First-principles data

Formula & Space group & Theory & Wavenumber ν̃ of the most intense IR line [cm⁻¹] & Infrared intensity I$_{IR}$ of the strongest IR-active phonon [km/mol] & sum of IR intensities [km/mol] & max. polar LO freq. [cm⁻¹] \\
\hline
KSbB$_2$O$_6$ & Cc, No. 9 & DFT-r2SCAN & 1358 & 2125 & 8355 & 1499 \\
moganite-type aluminium orthophosphate & - & DFT-r2SCAN & 1109 & 583 & 4416 & 1261 \\
calcium yttrium oxoborate & Cm, No. 8 & DFT-r2SCAN & 1259 & 3151 & 13443 & 1364 \\
La$_2$Si$_3$O$_9$ & P6$_3$/m, No. 176 & DFT-r2SCAN & 936 & 3269 & 11584 & 1088 \\
Na$_3$Co(CO$_3$)$_2$Cl & Fd$\bar{3}$, No. 203 & r²SCAN+U and HSE06 & 1421 & 3825 & 7651 & 1512 \\
Sr$_6$Se$_5$ & C2/m, No. 12 & r²SCAN+rVV10 and r²SCAN & 145 & 448 & 2279 & 188 \\
caesium hexafluoromanganate(IV) & Fm$\bar{3}$m, No. 225 & r²SCAN+U and HSE06 & 614 & 1284 & 1590 & 660 \\
In3AsP2 & Cc & r²SCAN+rVV10 and r²SCAN & 299 & 441 & 2094 & 340 \\
K2NdP5O15 & Cc & DFT-r2SCAN & 969 & 1750 & 15518 & 1327 \\
SrCa(O$_2$)$_2$ & C2/m, No. 12 & DFT-r2SCAN & 186 & 424 & 1821 & 460 \\
Ba$_2$Cu$_2$Te$_2$S & C2/m, No. 12 & r²SCAN+rVV10 and r²SCAN & 217 & 278 & 1364 & 278 \\
BaCaMgP$_2$ & Cmc2$_1$, No. 36 & r²SCAN+rVV10 and r²SCAN & 228 & 571 & 2782 & 377 \\